formula & space group & case & theory & defect formation enthalpy ΔH$_{f}$ [eV] \\
\hline
NbNi$_{2}$ & I4/mmm, No. 139 & neutral Nb vacancy, 27-atom simulation cell, Ni-rich chemical potentials & r2SCAN meta-GGA & 2.74 \\